Calculated properties

Formula  Symmetry  Functional  Remark  Highest Γ-point phonon frequency [1/cm]
Rh4Co5  I4/mmm  PET-OMat-S (machine-learned potential)  without LO-TO splitting  240